A (13-2)-oriented surface of As₂CuO₆ (space group C2/m, no. 12) was studied in r2SCAN, where its surface energy γ equals 0.79 J/m^2.